DFT results

Calculations on In0.625Al0.375As0.5P0.5/In0.875Al0.125As0.375P0.625 on InP(001) with HSE06 with spin–orbit coupling yield an electron barrier from the first layer into the second of -0.287 eV, a hole barrier from the first layer into the second of -0.073 eV, a calculated first layer's gap of 1.581 eV and a calculated second layer's gap of 1.221 eV.
With a dielectric-dependent hybrid with spin–orbit coupling, we obtain for the junction between AgTaO$_3$ and BaTiO$_3$, (001) orientation, at the in-plane lattice constant of BaTiO$_3$ (remark: this method failed a lab check: barrier for electrons) an electron barrier from the first layer into the second of -0.338 eV.
With HSE06 with spin–orbit coupling, we obtain for the junction between ZnO and Zn$_{0.75}$Mg$_{0.25}$O, (10−10) orientation, at the in-plane lattice constant of ZnO an electron barrier from the first layer into the second of 0.312 eV, a calculated first layer's gap of 2.471 eV and a calculated second layer's gap of 3.019 eV.
Calculations on the junction between Hg$_{0.25}$Zn$_{0.75}$S$_{0.0625}$Te$_{0.9375}$ and AlSb, (110) orientation, at the in-plane lattice constant of InAs with HSE06 with spin–orbit coupling (remark: this method failed a lab check: barrier for electrons) yield an electron barrier from the first layer into the second of 0.383 eV.
Calculations on In0.9375Ga0.0625P/In0.125Ga0.875As on InP(001) with HSE06 with spin–orbit coupling yield an electron barrier from the first layer into the second of -0.194 eV, a hole barrier from the first layer into the second of -0.555 eV, a calculated first layer's gap of 1.365 eV and a calculated second layer's gap of 0.616 eV.
Calculations on the junction between CaZrO$_3$ and SrTiO$_3$, (001) orientation, at the in-plane lattice constant of CaZrO$_3$ with a dielectric-dependent hybrid with spin–orbit coupling (remark: this method failed a lab check: barrier for electrons) yield an electron barrier from the first layer into the second of -2.022 eV.
With a dielectric-dependent hybrid with spin–orbit coupling, we obtain for the junction between KNb$_{0.5}$Ta$_{0.5}$O$_3$ and PbTiO$_3$, (001) orientation, at the in-plane lattice constant of Sr$_{0.5}$Pb$_{0.5}$Sn$_{0.75}$Ti$_{0.25}$O$_3$ (remark: this method failed a lab check: barrier for electrons) an electron barrier from the first layer into the second of 0.161 eV.
Calculations on Hg0.4375Cd0.5625S/InP on InP(110) with HSE06 with spin–orbit coupling (remark: this method failed a lab check: barrier for electrons) yield an electron barrier from the first layer into the second of 0.580 eV.
With HSE06 with spin–orbit coupling, we obtain for the junction between Ga$_{0.625}$In$_{0.375}$P and Al$_{0.9375}$Ga$_{0.0625}$As$_{0.5}$P$_{0.5}$, (001) orientation, at the in-plane lattice constant of GaAs an electron barrier from the first layer into the second of -0.287 eV, a hole barrier from the first layer into the second of 0.254 eV, a calculated first layer's gap of 1.951 eV and a calculated second layer's gap of 1.918 eV.
With HSE06 with spin–orbit coupling, we obtain for the junction between AlAs and AlP$_{0.125}$As$_{0.875}$, (001) orientation, at the in-plane lattice constant of GaAs an electron barrier from the first layer into the second of -0.051 eV, a hole barrier from the first layer into the second of 0.053 eV, a calculated first layer's gap of 1.971 eV and a calculated second layer's gap of 1.974 eV.
Calculations on MgS0.625Se0.375/CdS0.6875Te0.3125 on InP(001) with HSE06 with spin–orbit coupling yield an electron barrier from the first layer into the second of -1.255 eV, a hole barrier from the first layer into the second of -1.426 eV, a calculated first layer's gap of 3.826 eV and a calculated second layer's gap of 1.145 eV.
With HSE06 with spin–orbit coupling, we obtain for ZnSe/In0.3125Ga0.6875As on GaAs(110) (remark: this method failed a lab check: barrier for electrons) an electron barrier from the first layer into the second of -0.300 eV.